{"formula": "NpNb2O8", "sg": "C2/m, monoclinic", "xc": "r2SCAN shifted to the HSE06 gap", "direct absorption edge (α = 1 μm⁻¹) [eV]": 4.53, "calculated optical absorption onset relative to Eg [eV]": 0.89, "direct absorption edge (α = 10 μm⁻¹) [eV]": 4.90, "absorption coefficient at 589 nm from direct transitions [per μm]": 0.00, "ideal solar cell efficiency for a 0.5 μm thick absorber with direct absorption only [%]": 0.0}
{"formula": "K2GePoO6", "sg": "R3, rhombohedral", "xc": "r2SCAN shifted to the HSE06 gap", "direct absorption edge (α = 1 μm⁻¹) [eV]": 3.19, "calculated optical absorption onset relative to Eg [eV]": 0.28, "direct absorption edge (α = 10 μm⁻¹) [eV]": 3.54, "absorption coefficient at 589 nm from direct transitions [per μm]": 0.00, "ideal solar cell efficiency for a 0.5 μm thick absorber with direct absorption only [%]": 3.0}